{"formula": "triclinic ZnVSiO₅", "sg": "P1̄, No. 2", "xc": "r2SCAN+U", "mean phonon frequency (Zn) [cm-1]": 168, "mean phonon frequency (V) [cm-1]": 316, "mean phonon frequency (Si) [cm-1]": 576, "mean phonon frequency (O) [cm-1]": 491}